missing O atom near the interface of amorphous Al2O3 with amorphous In3GaZn2O8 (distance to interface 1 = 2.3 Å, in a-In3GaZn2O8, nearest neighbors 2 × Ga, 1 × Zn) was studied in DFT-HSE06 (remark: one site in one model; one charge is only metastable; includes a wider rearrangement of the stack; not converged with the cell's size; a lower structure may be missing; this method missed its lab check), where its trap energy ET − EV for the +2/+1 transition, with respect to the a-In3GaZn2O8 valence band equals 3.58 eV, its trap level (+2/+1) below EC of a-In3GaZn2O8 equals -1.31 eV, its trap energy ET − EV for the +2/+1 transition, with respect to the a-Al2O3 valence band equals 3.42 eV and its trap level (+2/+1) below EC of a-Al2O3 equals 2.02 eV.
Within DFT-HSE06, missing O atom near the interface of amorphous HfO2 with amorphous In3GaZn2O8 (1.2 Å deep in a-In3GaZn2O8, measured from interface 1) (remark: one site in one model; one charge is only metastable; the glass itself may hold the carrier; the defect moves or rebonds away from this site; a lower structure may be missing; this method missed its lab check) is found to have a trap energy ET − EV for the +2/+1 transition, with respect to the a-In3GaZn2O8 valence band of 2.95 eV and a trap energy ET − EV for the +2/0 transition, with respect to the a-In3GaZn2O8 valence band of 2.29 eV.